DFT results

compound; symmetry; functional; remark; formation energy from the elements [eV atom⁻¹]; expt.
LiAuP2; C2/m; optB88-vdW; -; -0.37; -
InSbSe3; Cmc21; r2SCAN+D3(BJ)-ATM; -; -0.47; -
AgCuHfSe3; Cmcm; r2SCAN-L; doubtful: it includes the strain energy of another functional's geometry; -0.73; -
CsNa2Bi; Fm-3m; PBEsol; -; -0.36; -
Na2LiRhH6; P-3m1; r²SCAN; -; -0.44; -
zinc metasilicate (ZnSiO3); C2/m; PBEsol; -; -2.17; ZnSiO3 (phase not stated): formation enthalpy = -294.6 kcal/mol (298 K)
MgPb2S3; Immm; optPBE-vdW; doubtful: it includes the strain energy of another functional's geometry; -0.95; -
CsSrCO3F; P-6m2; PBEsol; -; -2.49; -
TaRu5; P-62m; HSE06; -; -0.14; -
La2GaFeO6; R-3; PBEsol; not the ground state; -2.58; -
Rb2NbF4; Fmmm; r²SCAN; -; -2.47; -
RbAgBr2; P4/nmm; PBEsol+D3(BJ); -; -1.20; -